Relaxed structures from a DFT study of Nb on Mg's site in MgO (Fm-3m)

They can include metastable forms and reference structures, such as a clean host or a free molecule. Learned potentials proposed many of the starting structures, and made any amorphous part.

A periodic cell (Mg79NbO80, net moment 3 μB), relaxed in HSE06:
160
Lattice="4.2038 8.4076 -8.4076 8.4076 8.4076 4.2038 8.4076 -8.4076 4.2038" pbc="T T T"
Mg 4.207 6.302 -6.306
O 6.306 6.306 -6.308
Mg 8.407 6.305 -6.302
Mg 6.301 8.407 -6.303
O 8.397 8.408 -6.295
Mg 8.407 10.51 -6.302
O 8.406 2.101 -4.202
Mg 10.513 2.102 -4.202
O 2.102 4.204 -4.204
Mg 4.204 4.208 -4.204
O 6.306 4.215 -4.213
Mg 8.408 4.208 -4.204
O 10.51 4.202 -4.202
O 4.205 6.307 -4.204
Mg 6.306 6.309 -4.207
O 8.407 6.307 -4.203
Mg 10.509 6.302 -4.201
O 6.303 8.408 -4.202
Mg 8.403 8.408 -4.202
O 10.507 8.408 -4.201
O 8.407 10.508 -4.203
Mg 10.509 10.513 -4.201
O 10.509 12.613 -4.202
Nb 6.306 0 -2.102
O 8.516 0 -2.101
Mg 10.537 0 -2.1
O 12.614 0 -2.1
O 2.091 2.11 -2.103
Mg 4.187 2.119 -2.102
Mg 8.424 2.119 -2.101
O 10.52 2.111 -2.1
Mg 12.614 2.105 -2.102
O 14.713 2.101 -2.104
O 6.306 2.21 -2.102
O 4.195 4.215 -2.102
Mg 6.306 4.232 -2.102
O 8.416 4.215 -2.102
Mg 10.514 4.208 -2.101
O 12.613 4.206 -2.102
Mg 14.714 4.2 -2.107
O 6.306 6.311 -2.102
Mg 8.411 6.308 -2.102
O 10.512 6.307 -2.102
Mg 12.613 6.306 -2.106
O 14.714 6.297 -2.113
Mg 6.306 8.408 -2.102
O 8.406 8.408 -2.105
Mg 10.507 8.408 -2.106
O 12.604 8.407 -2.113
Mg 14.715 8.408 -2.13
Mg 8.411 10.507 -2.102
O 10.512 10.509 -2.102
Mg 12.613 10.51 -2.106
O 14.714 10.518 -2.113
Mg 10.514 12.607 -2.101
O 12.613 12.61 -2.102
Mg 14.714 12.615 -2.107
O 14.714 8.408 -0.108
Mg 6.305 -2.119 0.016
O 8.406 -2.101 -0.001
Mg 10.513 -2.102 0.001
Mg 0 0 0
O 2.091 0 0.007
Mg 4.187 0 0.016
Mg 8.423 0 0.017
O 10.52 0 0.01
Mg 12.613 0 0.004
Mg 2.098 2.102 -0.001
O 4.205 2.101 -0.002
Mg 6.306 2.119 0.017
O 8.406 2.101 -0.001
Mg 10.513 2.102 0.001
O 12.612 2.1 0
Mg 14.713 2.099 -0.003
Mg 4.204 4.208 0
O 6.305 4.215 0.009
Mg 8.407 4.208 0
O 10.509 4.204 0
Mg 12.612 4.2 0
O 14.714 4.193 -0.009
Mg 16.815 4.2 0
Mg 6.306 6.309 0.003
O 8.407 6.307 0
Mg 10.506 6.305 -0.001
O 12.613 6.307 0.001
Mg 14.714 6.289 -0.016
O 16.814 6.306 0.002
Mg 18.921 6.306 0.002
Mg 8.406 8.408 -0.004
O 10.499 8.407 -0.01
Mg 12.596 8.408 -0.017
Mg 16.833 8.408 -0.016
O 18.928 8.407 -0.007
Mg 10.506 10.51 -0.001
O 12.613 10.509 0.001
Mg 14.714 10.527 -0.016
O 6.305 0 0.108
O 4.204 -4.204 2.102
Mg 6.305 -4.208 2.106
O 8.406 -4.202 2.102
Mg 10.505 -4.2 2.101
O 6.305 -2.11 2.113
Mg 8.406 -2.102 2.106
O 10.507 -2.101 2.102
Mg 12.608 -2.099 2.102
Mg 6.304 0 2.13
O 8.415 0 2.113
Mg 10.512 0 2.106
O 12.613 0 2.105
O 6.305 2.111 2.113
Mg 8.406 2.102 2.106
O 10.507 2.101 2.102
Mg 12.608 2.099 2.102
O 14.713 2.097 2.102
O 4.204 4.204 2.102
Mg 6.305 4.208 2.107
O 8.406 4.202 2.102
Mg 10.505 4.2 2.101
O 12.603 4.192 2.102
Mg 14.713 4.175 2.102
O 16.824 4.193 2.102
O 14.713 6.197 2.102
O 6.306 6.307 2.104
Mg 8.405 6.302 2.102
O 10.499 6.297 2.1
Mg 12.595 6.289 2.102
Mg 16.832 6.289 2.102
O 18.928 6.297 2.103
O 8.405 8.408 2.1
Mg 10.482 8.408 2.1
O 12.504 8.408 2.101
O 8.407 -6.304 4.204
Mg 8.408 -4.204 4.204
O 10.51 -4.206 4.202
O 8.408 -2.103 4.204
Mg 10.51 -2.106 4.201
O 12.612 -2.1 4.203
Mg 8.408 0 4.204
O 10.512 0 4.201
Mg 12.616 0 4.202
O 14.716 0 4.202
O 8.408 2.103 4.204
Mg 10.51 2.106 4.201
O 12.612 2.101 4.203
Mg 14.713 2.099 4.207
O 16.814 2.1 4.203
Mg 8.407 4.204 4.204
O 10.509 4.206 4.202
Mg 12.611 4.2 4.204
O 14.713 4.193 4.213
Mg 16.815 4.2 4.204
O 8.408 6.304 4.204
Mg 10.506 6.305 4.202
O 12.612 6.307 4.202
Mg 12.612 -2.102 6.302
O 12.622 0 6.296
Mg 14.718 0 6.303
Mg 12.612 2.102 6.302
O 14.713 2.101 6.308
Mg 16.812 2.105 6.306

A periodic cell (Mg79NbO80, charge +1, net moment 2 μB), relaxed in HSE06:
160
Lattice="4.2038 8.4076 -8.4076 8.4076 8.4076 4.2038 8.4076 -8.4076 4.2038" pbc="T T T"
Mg 4.203 6.281 -6.26
O 6.3 6.311 -6.312
Mg 8.414 6.305 -6.3
Mg 6.33 8.408 -6.26
Mg 8.414 10.511 -6.3
O 8.406 2.099 -4.205
Mg 10.461 2.15 -4.204
O 2.102 4.204 -4.204
Mg 4.204 4.198 -4.196
O 6.304 4.204 -4.205
Mg 8.399 4.212 -4.204
O 10.512 4.204 -4.205
O 4.203 6.3 -4.193
Mg 6.307 6.303 -4.194
O 8.406 6.305 -4.206
Mg 10.509 6.31 -4.204
O 6.309 8.408 -4.194
Mg 8.414 8.408 -4.196
O 10.509 8.408 -4.204
O 8.406 10.51 -4.206
Mg 10.509 10.505 -4.204
O 10.512 12.611 -4.205
Mg 6.306 0 -2.102
O 8.409 0 -2.104
Mg 10.484 0 -2.057
O 2.096 2.096 -2.094
Mg 4.211 2.103 -2.106
O 6.306 2.101 -2.102
Mg 8.401 2.103 -2.098
O 10.515 2.096 -2.11
Mg 12.611 2.127 -2.057
O 14.707 2.096 -2.109
O 4.202 4.199 -2.097
Mg 6.306 4.202 -2.102
O 8.409 4.199 -2.106
Mg 10.508 4.21 -2.098
O 12.611 4.203 -2.103
Mg 14.714 4.211 -2.097
O 6.306 6.303 -2.102
Mg 8.408 6.302 -2.107
O 10.511 6.304 -2.105
Mg 12.612 6.309 -2.102
O 14.713 6.306 -2.102
Mg 6.306 8.408 -2.102
O 8.41 8.408 -2.106
Mg 10.514 8.408 -2.108
O 12.613 8.408 -2.104
Mg 14.71 8.408 -2.106
Mg 8.408 10.513 -2.107
O 10.511 10.511 -2.105
Mg 12.612 10.506 -2.102
O 14.713 10.509 -2.102
Mg 10.508 12.605 -2.098
O 12.611 12.612 -2.103
Mg 14.714 12.604 -2.097
O 12.611 0 -2.024
Mg 6.31 -2.103 0.001
O 8.409 -2.101 -0.001
Mg 10.506 -2.104 0.01
Nb 0 0 0
O 2.11 0 0.001
Mg 4.232 0 0.002
O 6.308 0 0.001
Mg 8.402 0 0.009
O 10.504 0 0.011
Mg 12.609 0 0.036
O 4.205 2.099 0.001
Mg 6.31 2.103 0.001
O 8.409 2.101 -0.001
Mg 10.506 2.104 0.01
O 12.61 2.107 0.011
Mg 14.715 2.105 0.01
Mg 2.15 2.15 0.001
Mg 4.213 4.212 0
O 6.307 4.204 0.001
Mg 8.408 4.198 -0.008
O 10.509 4.204 0
Mg 12.611 4.21 0.008
O 14.712 4.204 -0.001
Mg 16.806 4.196 0
Mg 6.304 6.303 -0.01
O 8.409 6.3 -0.011
Mg 10.513 6.303 -0.01
O 12.61 6.306 0.001
Mg 14.709 6.305 -0.001
O 16.814 6.309 -0.001
Mg 18.868 6.257 -0.001
Mg 8.409 8.408 -0.036
O 10.515 8.408 -0.011
Mg 12.617 8.408 -0.009
O 14.711 8.408 -0.001
Mg 16.787 8.408 -0.002
O 18.909 8.408 -0.001
Mg 10.513 10.512 -0.01
O 12.61 10.509 0.001
Mg 14.709 10.511 -0.001
O 8.408 8.408 2.024
O 4.204 -4.204 2.102
Mg 6.305 -4.197 2.097
O 8.408 -4.205 2.103
Mg 10.511 -4.198 2.098
O 6.306 -2.102 2.102
Mg 8.407 -2.098 2.102
O 10.508 -2.103 2.105
Mg 12.61 -2.105 2.107
O 4.203 0 2.101
Mg 6.309 0 2.106
O 8.406 0 2.104
Mg 10.505 0 2.108
O 12.609 0 2.106
O 6.306 2.102 2.102
Mg 8.407 2.098 2.102
O 10.508 2.103 2.105
Mg 12.61 2.105 2.107
O 14.713 2.105 2.102
O 4.204 4.204 2.102
Mg 6.305 4.197 2.097
O 8.408 4.205 2.103
Mg 10.511 4.198 2.098
O 12.61 4.208 2.106
Mg 14.713 4.205 2.102
O 16.817 4.208 2.097
O 6.312 6.311 2.109
Mg 8.408 6.281 2.057
O 10.503 6.312 2.11
Mg 12.618 6.305 2.098
O 14.713 6.307 2.102
Mg 16.808 6.305 2.106
O 18.923 6.312 2.094
Mg 10.535 8.408 2.057
O 12.61 8.408 2.104
O 8.408 -6.298 4.204
Mg 8.408 -4.175 4.204
O 10.507 -4.203 4.205
O 8.408 -2.1 4.204
Mg 10.51 -2.097 4.204
O 12.613 -2.102 4.206
Mg 8.408 0 4.204
O 10.51 0 4.204
Mg 12.605 0 4.196
O 14.71 0 4.194
O 8.408 2.1 4.204
Mg 10.51 2.097 4.204
O 12.613 2.102 4.206
Mg 14.712 2.105 4.194
O 16.816 2.107 4.193
Mg 8.408 4.175 4.204
O 10.507 4.203 4.205
Mg 12.62 4.196 4.204
O 14.715 4.204 4.205
Mg 16.815 4.21 4.196
O 8.408 6.298 4.204
Mg 10.558 6.257 4.204
O 12.613 6.309 4.205
Mg 12.604 -2.103 6.3
O 12.612 0 6.306
Mg 14.689 0 6.26
Mg 12.604 2.103 6.3
O 14.719 2.096 6.312
Mg 16.816 2.127 6.26

A periodic cell (Mg79NbO80, charge +2, net moment 1 μB), relaxed in HSE06:
160
Lattice="4.2038 8.4076 -8.4076 8.4076 8.4076 4.2038 8.4076 -8.4076 4.2038" pbc="T T T"
Nb 4.204 6.306 -6.306
O 6.289 6.306 -6.305
Mg 6.381 8.457 -6.305
O 8.409 12.611 -6.301
O 8.408 2.102 -4.204
Mg 10.507 2.11 -4.209
O 12.613 2.091 -4.19
O 2.116 4.215 -4.218
O 6.291 4.215 -4.217
Mg 8.422 4.201 -4.196
O 10.513 4.202 -4.203
O 4.203 6.306 -4.22
Mg 6.356 6.306 -4.153
O 8.408 6.306 -4.209
Mg 10.518 6.306 -4.199
O 6.291 8.396 -4.217
Mg 8.421 8.411 -4.196
O 10.513 8.41 -4.203
O 8.408 10.509 -4.204
Mg 10.507 10.501 -4.209
O 12.613 10.52 -4.19
O 10.524 12.623 -4.19
O 12.612 14.713 -4.187
Mg 4.203 4.154 -4.128
O 12.611 -0.106 -2.102
O 8.403 -0.006 -2.103
Mg 10.434 0.049 -2.103
O 2.102 2.102 -2.102
Mg 4.203 2.092 -2.089
O 6.3 2.105 -2.105
Mg 8.395 2.112 -2.102
O 10.523 2.092 -2.103
O 14.7 2.091 -2.1
Mg 12.611 2.16 -2.102
O 4.202 4.209 -2.097
Mg 6.311 4.201 -2.089
O 8.406 4.203 -2.106
Mg 10.509 4.212 -2.102
O 12.611 4.209 -2.102
Mg 14.714 4.212 -2.101
O 6.299 6.306 -2.102
Mg 8.418 6.306 -2.094
O 10.509 6.306 -2.104
Mg 12.611 6.306 -2.102
O 14.714 6.306 -2.1
O 8.406 8.408 -2.106
Mg 10.509 8.4 -2.102
O 12.611 8.403 -2.102
Mg 14.714 8.4 -2.101
O 16.816 8.408 -2.097
Mg 8.395 10.5 -2.102
O 10.523 10.52 -2.103
Mg 12.611 10.452 -2.102
O 14.7 10.52 -2.1
Mg 10.434 12.562 -2.102
Mg 14.789 12.562 -2.101
O 12.611 12.717 -2.102
Mg 18.867 6.306 -0.05
Mg 6.306 -2.102 0
O 8.408 -2.102 -0.006
O 2.088 -0.011 0.014
Mg 4.217 0.003 -0.005
O 6.306 0 0
Mg 8.395 0.003 0.006
O 10.523 -0.011 -0.014
Mg 2.107 2.11 -0.003
O 4.201 2.099 0.006
Mg 6.306 2.102 0
O 8.411 2.099 -0.005
Mg 10.504 2.11 0.003
O 12.61 2.092 -0.014
Mg 14.716 2.11 0.005
Mg 4.203 4.202 0.008
O 6.306 4.204 0
Mg 8.409 4.202 -0.008
O 10.51 4.202 -0.003
Mg 12.611 4.212 0.001
O 14.71 4.202 0
Mg 16.801 4.201 -0.007
Mg 6.306 6.306 0
O 8.408 6.306 -0.007
Mg 10.514 6.306 -0.008
O 12.609 6.306 0.001
Mg 14.705 6.306 -0.005
O 16.814 6.306 0.005
Mg 8.409 8.41 -0.007
O 10.51 8.41 -0.003
Mg 12.611 8.4 0.001
O 14.71 8.41 0
Mg 16.802 8.411 -0.007
O 18.931 8.396 0.014
Mg 10.504 10.501 0.003
O 12.61 10.52 -0.013
Mg 14.716 10.501 0.005
Mg 10.459 -2.102 0.05
Mg 12.611 0.05 0.076
O 4.209 -4.198 2.104
Mg 6.313 -4.206 2.103
O 8.412 -4.205 2.101
Mg 10.502 -4.207 2.116
Mg 4.251 -2.102 2.104
O 6.313 -2.102 2.102
Mg 8.4 -2.102 2.113
O 10.515 -2.102 2.103
Mg 12.609 -2.102 2.149
O 4.209 -0.006 2.104
Mg 6.313 0.002 2.103
O 8.412 0.001 2.101
Mg 10.502 0.003 2.116
O 12.61 -0.006 2.107
Mg 14.719 0.003 2.115
Mg 4.217 2.112 2.102
O 6.311 2.105 2.105
Mg 8.408 2.092 2.089
O 10.509 2.102 2.102
Mg 12.611 2.112 2.115
O 14.708 2.099 2.099
Mg 6.3 4.2 2.089
O 8.409 4.21 2.097
Mg 10.517 4.201 2.088
O 12.607 4.203 2.103
Mg 14.706 4.202 2.101
O 16.81 4.21 2.1
O 6.312 6.306 2.103
Mg 8.41 6.306 2.055
O 10.504 6.306 2.101
Mg 12.619 6.306 2.091
O 14.706 6.306 2.102
Mg 16.768 6.306 2.1
O 18.933 6.306 2.102
O 8.409 8.402 2.097
Mg 10.517 8.411 2.088
O 12.607 8.408 2.103
Mg 14.706 8.41 2.101
Mg 8.408 4.154 4.128
Mg 8.408 -4.196 4.203
O 10.509 -4.206 4.207
O 8.409 -2.102 4.203
Mg 10.504 -2.102 4.212
O 12.611 -2.102 4.211
Mg 8.408 -0.008 4.203
O 10.509 0.002 4.207
Mg 12.61 0.002 4.212
O 14.713 0 4.204
Mg 10.515 2.093 4.201
O 12.608 2.105 4.209
Mg 14.713 2.102 4.204
O 16.818 2.105 4.198
O 10.496 4.215 4.218
Mg 12.624 4.2 4.199
O 14.713 4.204 4.204
Mg 16.802 4.2 4.209
Mg 10.56 6.306 4.154
O 12.611 6.306 4.21
Mg 12.601 -2.102 6.298
Mg 14.708 0.003 6.293
Mg 12.624 2.092 6.306
O 14.719 2.099 6.309
Mg 16.816 2.112 6.293
Mg 16.816 0.049 8.332

A periodic cell (Mg79NbO80, charge +3), relaxed in HSE06:
160
Lattice="4.2038 8.4076 -8.4076 8.4076 8.4076 4.2038 8.4076 -8.4076 4.2038" pbc="T T T"
O 6.283 6.326 -6.328
Mg 4.203 6.229 -6.23
Mg 6.38 8.408 -6.231
O 8.412 2.087 -4.205
Mg 10.434 2.179 -4.205
O 2.102 4.204 -4.204
Mg 4.203 4.189 -4.188
O 6.299 4.206 -4.208
Mg 8.392 4.218 -4.205
O 10.525 4.2 -4.206
O 4.203 6.321 -4.208
Mg 6.31 6.299 -4.189
O 8.402 6.308 -4.213
Mg 10.507 6.319 -4.206
O 6.286 8.408 -4.212
Mg 8.422 8.408 -4.195
O 10.506 8.408 -4.21
O 8.402 10.507 -4.213
Mg 10.507 10.496 -4.206
O 10.525 12.615 -4.206
O 12.611 0 -2.221
Mg 6.306 0 -2.102
O 8.416 0 -2.122
O 2.079 2.081 -2.079
Mg 4.218 2.109 -2.106
O 6.306 2.101 -2.102
Mg 8.393 2.109 -2.098
O 10.532 2.081 -2.125
O 14.69 2.081 -2.124
O 4.199 4.201 -2.095
Mg 6.306 4.204 -2.102
O 8.412 4.201 -2.108
Mg 10.502 4.221 -2.098
O 12.609 4.2 -2.118
Mg 14.717 4.221 -2.095
O 6.306 6.307 -2.102
Mg 8.408 6.302 -2.114
O 10.506 6.307 -2.104
Mg 12.609 6.319 -2.1
O 14.711 6.307 -2.099
Mg 16.799 6.3 -2.108
Mg 6.306 8.408 -2.102
O 8.404 8.408 -2.117
Mg 10.515 8.408 -2.115
O 12.605 8.408 -2.098
Mg 14.7 8.408 -2.107
O 16.821 8.408 -2.082
Mg 8.408 10.513 -2.114
O 10.506 10.509 -2.104
Mg 12.609 10.496 -2.1
O 14.711 10.509 -2.099
Mg 16.799 10.515 -2.108
Mg 10.502 12.595 -2.098
O 12.609 12.615 -2.118
Mg 14.717 12.595 -2.095
Mg 10.435 0 -2.027
Mg 12.611 2.179 -2.026
Mg 8.409 8.408 -0.08
Mg 6.318 -2.106 0
O 8.417 -2.1 -0.006
Mg 10.504 -2.107 0.016
Nb 0 0 0
O 1.983 0 0.001
Mg 4.284 0 0.002
O 6.321 0 -0.003
Mg 8.399 0 0.014
O 10.529 0 -0.006
O 4.199 2.087 0.001
Mg 6.318 2.106 0
O 8.417 2.099 -0.006
Mg 10.504 2.107 0.016
O 12.61 2.087 -0.004
Mg 14.717 2.109 0.014
Mg 2.177 2.179 0.001
Mg 4.219 4.218 0.001
O 6.312 4.206 0.004
Mg 8.409 4.189 -0.015
O 10.509 4.204 0
Mg 12.61 4.218 0.015
O 14.707 4.201 -0.004
Mg 16.8 4.189 -0.001
Mg 18.842 6.229 -0.001
Mg 6.302 6.299 -0.014
O 8.409 6.321 0.004
Mg 10.515 6.3 -0.016
O 12.602 6.308 0.006
Mg 14.701 6.302 0
O 16.819 6.321 -0.001
O 10.49 8.408 0.006
Mg 12.62 8.408 -0.014
O 14.698 8.408 0.003
Mg 16.735 8.408 -0.002
O 19.036 8.408 0
Mg 10.515 10.515 -0.016
O 12.602 10.507 0.006
Mg 14.701 10.513 0
Mg 12.609 0 0.08
Mg 8.408 6.229 2.026
Mg 10.584 8.408 2.028
O 4.204 -4.204 2.102
Mg 6.302 -4.187 2.095
O 8.41 -4.207 2.118
Mg 10.516 -4.187 2.098
Mg 4.22 -2.107 2.108
O 6.308 -2.101 2.099
Mg 8.41 -2.088 2.1
O 10.513 -2.101 2.104
Mg 12.611 -2.106 2.114
O 4.197 0 2.082
Mg 6.319 0 2.107
O 8.414 0 2.098
Mg 10.504 0 2.115
O 12.615 0 2.117
Mg 4.22 2.107 2.108
O 6.308 2.101 2.099
Mg 8.41 2.088 2.1
O 10.513 2.101 2.104
Mg 12.611 2.106 2.114
O 14.713 2.101 2.102
O 4.204 4.204 2.102
Mg 6.302 4.187 2.095
O 8.41 4.207 2.118
Mg 10.516 4.187 2.098
O 12.607 4.206 2.108
Mg 14.713 4.204 2.102
O 16.819 4.207 2.095
O 6.328 6.326 2.124
O 10.487 6.326 2.125
Mg 12.626 6.299 2.098
O 14.713 6.307 2.102
Mg 16.801 6.299 2.106
O 18.94 6.326 2.079
O 12.603 8.408 2.122
O 8.408 8.408 2.221
O 8.407 -6.424 4.204
O 10.494 -4.208 4.206
Mg 8.408 -4.121 4.204
O 8.408 -2.089 4.204
Mg 10.511 -2.088 4.206
O 12.617 -2.1 4.213
Mg 8.408 0 4.204
O 10.513 0 4.21
Mg 12.597 0 4.195
O 14.733 0 4.212
O 8.408 2.089 4.204
Mg 10.511 2.088 4.206
O 12.617 2.1 4.213
Mg 14.709 2.109 4.189
O 16.816 2.087 4.208
Mg 8.408 4.121 4.204
O 10.494 4.208 4.206
Mg 12.627 4.189 4.205
O 14.72 4.201 4.208
Mg 16.816 4.218 4.188
Mg 10.585 6.229 4.205
O 12.607 6.321 4.205
O 8.407 6.424 4.204
Mg 14.639 0 6.231
Mg 16.816 2.179 6.23
O 14.736 2.081 6.328

A periodic cell (Mg79NbO80, charge +2, net moment 1 μB), relaxed in HSE06:
160
Lattice="4.2038 8.4076 -8.4076 8.4076 8.4076 4.2038 8.4076 -8.4076 4.2038" pbc="T T T"
Mg 4.203 6.229 -6.257
O 6.291 6.319 -6.319
Mg 6.38 8.408 -6.258
O 8.407 2.098 -4.205
Mg 10.46 2.153 -4.205
O 2.102 4.204 -4.205
Mg 4.204 4.191 -4.194
O 6.301 4.207 -4.207
Mg 8.398 4.214 -4.205
O 10.514 4.206 -4.205
O 4.204 6.319 -4.214
Mg 6.31 6.301 -4.197
O 8.404 6.309 -4.21
Mg 10.509 6.314 -4.206
O 6.29 8.408 -4.216
Mg 8.421 8.408 -4.197
O 10.509 8.408 -4.207
O 8.404 10.506 -4.21
Mg 10.509 10.501 -4.206
O 10.514 12.609 -4.205
O 12.611 0 -2.209
Mg 6.306 0 -2.103
O 8.405 0 -2.111
Mg 10.435 0 -2.054
O 2.088 2.089 -2.091
Mg 4.217 2.109 -2.105
O 6.306 2.103 -2.103
Mg 8.395 2.109 -2.101
O 10.524 2.089 -2.115
O 14.699 2.089 -2.115
Mg 12.611 2.178 -2.054
O 4.202 4.205 -2.101
Mg 6.306 4.205 -2.103
O 8.41 4.205 -2.104
Mg 10.503 4.218 -2.1
O 12.61 4.209 -2.108
Mg 14.719 4.217 -2.099
O 6.306 6.309 -2.103
Mg 8.408 6.304 -2.11
O 10.506 6.309 -2.102
Mg 12.611 6.315 -2.101
O 14.712 6.307 -2.101
Mg 16.803 6.3 -2.106
Mg 6.306 8.408 -2.103
O 8.405 8.408 -2.111
Mg 10.515 8.408 -2.11
O 12.608 8.408 -2.099
Mg 14.705 8.408 -2.106
O 16.813 8.408 -2.095
Mg 8.408 10.511 -2.11
O 10.506 10.506 -2.102
Mg 12.611 10.5 -2.101
O 14.712 10.508 -2.101
Mg 16.803 10.515 -2.106
Mg 10.503 12.597 -2.1
O 12.61 12.606 -2.108
Mg 14.719 12.598 -2.099
Mg 8.409 8.408 -0.057
Mg 6.312 -2.104 -0.001
O 8.413 -2.099 -0.006
Mg 10.505 -2.106 0.007
Nb 0 0 -0.001
O 2.086 0 -0.001
Mg 4.251 0 0
O 6.312 0 -0.002
Mg 8.397 0 0.009
O 10.526 0 -0.012
O 4.205 2.098 -0.001
Mg 6.312 2.104 -0.001
O 8.413 2.099 -0.006
Mg 10.505 2.106 0.007
O 12.611 2.088 -0.01
Mg 14.717 2.107 0.007
Mg 2.152 2.153 -0.001
Mg 4.214 4.214 -0.001
O 6.311 4.207 0.002
Mg 8.408 4.191 -0.011
O 10.51 4.204 -0.001
Mg 12.612 4.216 0.01
O 14.709 4.2 -0.003
Mg 16.806 4.194 -0.001
Mg 6.302 6.301 -0.008
O 8.409 6.319 0.009
Mg 10.515 6.302 -0.009
O 12.606 6.308 0.004
Mg 14.707 6.303 -0.001
O 16.815 6.309 -0.001
Mg 18.867 6.254 -0.001
O 10.494 8.408 0.01
Mg 12.622 8.408 -0.011
O 14.707 8.408 0.001
Mg 16.769 8.408 -0.002
O 18.934 8.408 -0.001
Mg 10.515 10.513 -0.009
O 12.606 10.507 0.004
Mg 14.707 10.512 -0.001
Mg 12.61 0 0.056
O 4.204 -4.204 2.101
Mg 6.301 -4.19 2.097
O 8.41 -4.198 2.107
Mg 10.517 -4.189 2.099
Mg 4.217 -2.108 2.104
O 6.308 -2.101 2.099
Mg 8.409 -2.092 2.1
O 10.513 -2.099 2.1
Mg 12.612 -2.104 2.109
O 4.207 0 2.093
Mg 6.314 0 2.105
O 8.412 0 2.097
Mg 10.505 0 2.109
O 12.615 0 2.109
Mg 4.217 2.108 2.104
O 6.308 2.101 2.099
Mg 8.409 2.092 2.1
O 10.513 2.099 2.1
Mg 12.612 2.104 2.109
O 14.714 2.099 2.101
O 4.204 4.204 2.101
Mg 6.301 4.19 2.097
O 8.41 4.198 2.107
Mg 10.517 4.189 2.099
O 12.61 4.203 2.103
Mg 14.714 4.202 2.101
O 16.817 4.203 2.099
Mg 8.409 6.229 2.052
O 6.321 6.319 2.113
O 10.496 6.318 2.113
Mg 12.625 6.298 2.099
O 14.714 6.304 2.101
Mg 16.803 6.298 2.103
O 18.932 6.318 2.089
Mg 10.585 8.408 2.053
O 12.614 8.408 2.11
O 8.408 8.408 2.207
O 8.408 -6.322 4.203
Mg 8.408 -4.155 4.203
O 10.505 -4.202 4.204
O 8.408 -2.095 4.203
Mg 10.511 -2.093 4.204
O 12.616 -2.099 4.208
Mg 8.408 0 4.203
O 10.511 0 4.205
Mg 12.599 0 4.196
O 14.73 0 4.214
O 8.408 2.095 4.203
Mg 10.511 2.093 4.204
O 12.616 2.099 4.208
Mg 14.71 2.107 4.195
O 16.816 2.088 4.213
Mg 8.408 4.154 4.203
O 10.505 4.202 4.204
Mg 12.622 4.194 4.203
O 14.719 4.2 4.206
Mg 16.816 4.216 4.192
O 8.408 6.321 4.203
Mg 10.56 6.254 4.203
O 12.612 6.309 4.203
Mg 14.639 0 6.256
O 14.729 2.088 6.317
Mg 16.816 2.178 6.256
